DFT results

When Mg6Pd5Cu (Immm) is calculated with DFT-r2SCAN, the mean Bader basin volume V_Bader of Mg is 5.6 Å³, the mean Bader basin volume V_Bader of Pd is 26.5 Å³ and the mean Bader basin volume V_Bader of Cu is 21.7 Å³.
We ran DFT-r2SCAN on nickel manganese telluride (NiMnTe₃) (No. 148) and found that its mean Bader basin volume V_Bader of Ni is 12.8 Å³, its mean Bader basin volume V_Bader of Mn is 12.9 Å³ and its mean Bader basin volume V_Bader of Te is 31.1 Å³.
We ran DFT-r2SCAN on Y5GaAl2 (I4/mcm) and found that its mean Bader basin volume V_Bader of Y is 20.5 Å³, its mean Bader basin volume V_Bader of Ga is 42.1 Å³ and its mean Bader basin volume V_Bader of Al is 34.5 Å³.
When titanium nitride (TiN) (No. 160) is calculated with DFT-r2SCAN, the mean Bader basin volume V_Bader of Ti is 8.1 Å³ and the mean Bader basin volume V_Bader of N is 11.1 Å³.
We ran r2SCAN+U on lanthanum manganese chromium oxide (LaMnCrO₆) (No. 163) and found that its mean Bader basin volume V_Bader of La is 18.9 Å³, its mean Bader basin volume V_Bader of Mn is 6.5 Å³, its mean Bader basin volume V_Bader of Cr is 6.2 Å³ and its mean Bader basin volume V_Bader of O is 13.0 Å³.
We ran DFT-r2SCAN on La6C2O3N (C2/m) and found that its mean Bader basin volume V_Bader of La is 20.7 Å³, its mean Bader basin volume V_Bader of C is 19.3 Å³, its mean Bader basin volume V_Bader of O is 15.0 Å³ and its mean Bader basin volume V_Bader of N is 16.8 Å³.
We ran DFT-r2SCAN on La4RhSn8 (Pmm2) and found that its mean Bader basin volume V_Bader of La is 24.3 Å³, its mean Bader basin volume V_Bader of Rh is 22.8 Å³ and its mean Bader basin volume V_Bader of Sn is 31.4 Å³.
We ran r2SCAN+U on CaLa3Mn4O10 (Pc) and found that its mean Bader basin volume V_Bader of Ca is 12.3 Å³, its mean Bader basin volume V_Bader of La is 18.6 Å³, its mean Bader basin volume V_Bader of Mn is 10.5 Å³ and its mean Bader basin volume V_Bader of O is 14.1 Å³.